{"formula": "SrPbLa4O8", "sg": "Amm2, orthorhombic", "xc": "r2SCAN meta-GGA", "remark": "doubtful: the cell and its end members may not have kept one structure", "mixing energy relative to SrLa2O4 and PbLa2O4 in the Cmcm structure [meV/atom]": 0.165}